[HSE06] rhombohedral CdGd3O in R-3m, No. 166: volume = 22.9 Å³/atom
[r2SCAN] tetragonal La3SnN2 in I4/mmm, No. 139, at 2 GPa: volume = 24.1 Å³/atom